DFT results

With r²SCAN+rVV10, we obtain for MeNH2 adsorbed on bare Ru(0001) (coverage 0.99 per nm², intact) a net Bader charge on the adsorbate of 0.12 e and a work function change on adsorption of -0.97 eV.
Calculations on atomic Br adsorbed on Mo(110) precovered with 8.9 C per nm² (1.12 nm² cell) with rev-vdW-DF2 (remark: the surface itself rearranges; the layer rearranges into a lower form than its reference; the layer has a lower arrangement that the search missed; may include a further rebuilding of the surface) yield a net Bader charge on the adsorbate of -0.49 e, a work function change on adsorption of -0.08 eV and a highest harmonic wavenumber of the adsorbate of 162 cm-1.